DFT results

Crystal	System	Functional	Remark	C 1s core ionization energy (relative to the vacuum level of the surface with no adsorbate, calibrated using one experimental peak) [eV]
hydroxyl-covered monoclinic HfO2(-111) with OH densities of 2.3 nm⁻² (terminal) and 2.3 nm⁻² (bridging)	C atom (bonded to 2 H and 2 F) of intact adsorbed CH2F2, coverage 0.76 × 10¹⁴ cm⁻²	r2SCAN ΔSCF on r2SCAN+rVV10 geometries	its lab check passed, but had no case like this; less sure, as electrons probably drifted into a level that the hole pulls down	295.19